Simulation summary

HSE12s+SOC predicts that ScHfN$_2$ [#194] (remark: doubtful: it includes the strain energy of another functional's geometry) has an energy relative to the P4/mmm structure of 92.75 meV/atom.